Simulation summary

According to DFT-r2SCAN, an O atom (bonded to 1 Ga and 3 Zn; 2.85 Å from the defect) at an O vacancy holding one H (charge -1; as H on metal; the missing O was bonded to 1 Ga and 2 Zn; nearest metals Zn at 1.6 Å, Zn at 1.7 Å, Zn at 2.1 Å, Zn at 2.2 Å and Zn at 3.3 Å) in amorphous mixed oxide of indium, gallium and zinc in the atomic proportions 1:1:4 (remark: such values missed their lab check; a learned potential made the glass; it may ionize in a larger cell; metals trap two of the electrons, and in HSE06 such forms are almost never as stable as charge +1; includes a lasting rearrangement of the glass) has a ¹⁷O C_Q of 2.39 MHz and an asymmetry ηQ of the quadrupole coupling tensor of 0.67.

According to HSE06 on r²SCAN geometries, an O atom (bonded to 2 In, 1 Ga and 1 Zn; to 2 In and 1 Zn without the defect; 3.57 Å from the defect) at interstitial H (charge +1; as a hydroxyl; nearest metals In at 2.6 Å, In at 2.8 Å, Ga at 2.8 Å, In at 2.9 Å and Ga at 3.1 Å) in amorphous mixed oxide of indium, gallium and zinc in the atomic proportions 2:1:1 (remark: such values missed their lab check; a learned potential made the glass) has a ¹⁷O C_Q of 1.31 MHz.